DFT results

At the r2SCAN+rVV10 level, Cs4BiCl (P4/mmm) shows a density of 3.92 g/cm³, an energy above competing phases of 87 meV/atom and a cohesive energy of 2.21 eV/atom. According to Boltzmann equation in PET-MAD, on a structure that the potential relaxed and DFT didn't, CrVO4-type InPO4 (temperature: 300) has a mean lattice thermal conductivity at 300 K by the Boltzmann equation in a learned potential of 8.16 W/(m K), a lattice thermal conductivity in its best direction at 300 K by the Boltzmann equation in a learned potential of 10.74 W/(m K), a lattice thermal conductivity in its worst direction at 300 K by the Boltzmann equation in a learned potential of 6.39 W/(m K), a ratio of the best direction's lattice thermal conductivity to the worst's at 300 K by the Boltzmann equation in a learned potential of 1.68, a mean lattice thermal conductivity with one isotope of each element at 300 K by the Boltzmann equation in a learned potential of 8.17 W/(m K) and a mean width of the phonons, as a share of their frequency, at 300 K by the Boltzmann equation in a learned potential of 1.9 %. According to r²SCAN, MoCu3Nd4O12 (Pmn21) (remark: 4f moments left out) has a net magnetic moment of 0.05 μB per atom. At the r2SCAN+U+rVV10 level, VLiCl3 (R-3) shows a density of 2.80 g/cm³ and an energy above competing phases of 16 meV/atom. According to HSE, BeZn2MgTe4 (Pc) has a calculated band gap of 2.83 eV. According to GGA-PBE, YAlMoO6 (P21) has a density of 3.60 g/cm³, an energy above competing phases of 108 meV/atom and a cohesive energy of 6.33 eV/atom. At the r²SCAN level, PO2 (Cm) shows a formation energy of -1.94 eV per atom. At the r2SCAN+U level, MnMg3O4 (Pm-3m) shows a formation energy of -2.75 eV per atom. At the r²SCAN level, EuIrSb (Pnma) shows a net magnetic moment of 0.00 μB per atom. At the r²SCAN level, AlAsO4 (Pbcn) shows a net magnetic moment of 0.00 μB per atom. According to r²SCAN, Ra3SiO5 (P-43m) has a net magnetic moment of 0.00 μB per atom. According to r²SCAN, Eu2HClF2 (Pmn21) has a density of 6.08 g/cm³, an energy above competing phases of 71 meV/atom and a cohesive energy of 4.50 eV/atom. At the HSE level, BiCuBa (P63/mmc) shows a calculated band gap of 0.24 eV. According to a learned potential, harmonic, on a structure that the potential relaxed and DFT didn't, N2S3Cl2 (P21) has a lowest optical phonon at Γ (negative if imaginary) by a learned potential of 49 cm⁻¹, a highest phonon at Γ without the LO shift by a learned potential of 1032 cm⁻¹, a lowest phonon among the waves that double the cell (negative if imaginary) by a learned potential of 20 cm⁻¹, a most imaginary phonon (negative, or 0 if there is none) by a learned potential of 0 cm⁻¹, a top of the phonon spectrum by a learned potential of 1033 cm⁻¹ and a mean phonon frequency by a learned potential of 338 cm⁻¹. According to r2SCAN+U, NiMnO5As (C2/c) has a formation energy of -1.59 eV per atom. At the r2SCANh level, CsLuO2 (R-3m) shows a net magnetic moment of 0.00 μB per atom.